Simulation summary

Within DFT-LDA, Ga2Al5As5Sb2 (space group R3m) is found to have a harmonic mean of the directional hole effective masses of 0.177 m0. Within r2SCAN meta-GGA, the silver aluminum platinum fluoride AgAlPt2F12 (space group No. 2) (remark: doubtful) is found to have a harmonic mean of the directional hole effective masses of 7.421 m0. ordered WSe1.75Te0.25 (space group No. 156) (ε_biax = -3% in the (0001) plane) was studied in DFT (PBE) (remark: doubtful), where its harmonic mean of the directional hole effective masses equals 0.831 m0. HgZn3Te4 (space group Amm2) (-3% uniaxial strain along [010]) was studied in DFT (PBEsol), where its harmonic mean of the directional hole effective masses equals 0.129 m0, its strain energy equals 5.101 meV per atom and its applied uniaxial stress (σ > 0 for tension) equals -1.813 GPa. ordered Rb0.5Li0.5F (space group No. 15) (+2.4% uniaxial deformation along [100], cell otherwise fixed) was studied in PBE+D3(BJ) (remark: doubtful), where its harmonic mean of the directional hole effective masses equals 5.958 m0. Within r2SCAN+rVV10, the hafnium platinum sulfide HfPtS4 (space group No. 10) (-3.6% (100) biaxial strain, out-of-plane dimension fixed) is found to have a harmonic mean of the directional hole effective masses of 0.585 m0, a strain energy of 31.59 meV per atom and a mean biaxial stress (tension positive) of -7.152 GPa. Within vdW-DF2, Al3P2As (space group I-4m2) is found to have a harmonic mean of the directional hole effective masses of 0.303 m0, a Voigt–Reuss–Hill shear modulus of 44.59 GPa, a VRH Young's modulus of 109.3 GPa, a single-crystal elastic constant C11 of 134.1 GPa and a single-crystal elastic constant C12 of 19.53 GPa. Within r2SCAN+rVV10, the zirconium platinum nickel germanide Zr2PtNiGe2 (space group No. 115) (at the lattice parameters of Ti2PtNiGe2) is found to have a harmonic mean of the directional hole effective masses of 0.473 m0. A two-dimensional (2D) nanosheet of lead selenide PbSe (+2% in-plane biaxial strain) was studied in LAK, where its harmonic mean of the directional hole effective masses equals 0.167 m0. AlGa2Sb3 (space group I-4m2) was studied in DFT (PBEsol), where its harmonic mean of the directional hole effective masses equals 0.066 m0. Within DFT (PBE), the cesium lead iodide CsPbI3 (space group No. 221) (at the lattice parameters of CsPbBr3) is found to have a harmonic mean of the directional hole effective masses of 0.060 m0. Within DFT (PBEsol), the gallium aluminum arsenide Ga2AlAs3 (space group No. 8) is found to have a harmonic mean of the directional hole effective masses of 0.137 m0. cubic Si3N4 (ε_biax = -2.4% in the (001) plane) was studied in DFT (PBEsol) (remark: doubtful), where its harmonic mean of the directional hole effective masses equals 0.679 m0. Within PW91, Pb3ZrTi2O9 (space group P4mm) (+1% uniaxial strain along [001], other dimensions held) is found to have a harmonic mean of the directional hole effective masses of 0.498 m0. the strontium iron hafnium oxide SrFe2HfO6 (space group No. 146) (ε_biax = +1% in the (0001) plane) was studied in r2SCAN meta-GGA (remark: doubtful), where its harmonic mean of the directional hole effective masses equals 2.895 m0. ordered InGa0.5Al0.5O3 (space group No. 187) was studied in r2SCAN meta-GGA, where its harmonic mean of the directional hole effective masses equals 1.905 m0, its Voigt–Reuss–Hill shear modulus equals 89.88 GPa, its VRH Young's modulus equals 234.9 GPa, its single-crystal elastic constant C11 equals 307.1 GPa and its single-crystal elastic constant C12 equals 161.3 GPa. SnGeN2 (space group Ima2) (+0.5% biaxial strain in the (001) plane) was studied in r2SCAN meta-GGA, where its harmonic mean of the directional hole effective masses equals 0.532 m0. Si2GeO6 (space group No. 21) (ε_biax = +0.8% in the (001) plane) was studied in DFT (PBEsol) (remark: doubtful), where its harmonic mean of the directional hole effective masses equals 2.748 m0. Al3PAsSb (space group No. 8) was studied in PBE+D3(BJ), where its harmonic mean of the directional hole effective masses equals 0.249 m0. Within DFT (PBEsol), Na2CO3 (space group No. 12) (ε_biax = -1.5% in the (001) plane) (remark: doubtful) is found to have a harmonic mean of the directional hole effective masses of 2.671 m0. Within DFT (PBE), the lead strontium tin oxide PbSrSn2O6 (space group No. 123) (remark: doubtful) is found to have a harmonic mean of the directional hole effective masses of 1.366 m0. BaSnGe3O9 (space group P-6c2) (at 8 GPa) was studied in DFT (PBEsol), where its harmonic mean of the directional hole effective masses equals 3.617 m0. A sheet of BiSbSe3 was studied in DFT (PBE), where its harmonic mean of the directional hole effective masses equals 0.465 m0. Within revPBE, ordered Mg0.25Cd0.25Zn0.5O (space group No. 156) is found to have a harmonic mean of the directional hole effective masses of 0.727 m0. PbTi2SnO6 (space group Fm-3m) was studied in DFT (PBEsol), where its harmonic mean of the directional hole effective masses equals 0.375 m0, its Voigt–Reuss–Hill shear modulus equals 95.73 GPa, its VRH Young's modulus equals 246.0 GPa, its single-crystal elastic constant C11 equals 319.4 GPa and its single-crystal elastic constant C12 equals 126.2 GPa. Within PBE+D3(BJ), ordered AlTe0.5Se0.25S0.25 (space group No. 156) (at the lattice parameters of Ga4Te2SeS) is found to have a harmonic mean of the directional hole effective masses of 0.308 m0. the aluminum tantalum nitride Al3Ta3N8 (space group No. 6) (ε_biax = +1.5% in the (001) plane) was studied in DFT (PBEsol), where its harmonic mean of the directional hole effective masses equals 1.335 m0, its strain energy equals 3.623 meV per atom and its mean biaxial stress (tension positive) equals 2.899 GPa. Within r2SCAN+rVV10, the calcium scandium vanadium oxide Ca2ScVO6 (space group No. 87) (ε_biax = +1% in the (001) plane) (remark: doubtful) is found to have a harmonic mean of the directional hole effective masses of 2.245 m0. Within DFT-LDA, the tin oxide SnO2 (space group No. 180) (remark: doubtful) is found to have a harmonic mean of the directional hole effective masses of 5.091 m0. A sheet of GeP was studied in DFT (PBEsol), where its harmonic mean of the directional hole effective masses equals 0.412 m0. Hg3Mg3Se5S (space group No. 8) was studied in DFT (PBE), where its harmonic mean of the directional hole effective masses equals 0.144 m0. Within DFT (PBE), LuYSe2F2 (space group No. 166) (ε_biax = +1.6% in the (0001) plane) is found to have a harmonic mean of the directional hole effective masses of 0.429 m0, a strain energy of 4.799 meV per atom and a mean biaxial stress (tension positive) of 2.232 GPa.